Simulation summary

crystal & symmetry & system & method & volume [Å³/atom] \\
\hline
SrLa2SnO6 & R-3 & -3% uniaxial strain along [11-20] & GGA-PBEsol & 15.3 \\